Simulation summary

When ordered Hf0.5Ti0.5Br3 (space group Fm-3m) is calculated with SevenNet-l3i5 (machine-learned potential) (remark: not the ground state), the mean atomic volume is 36.3 Å3/atom.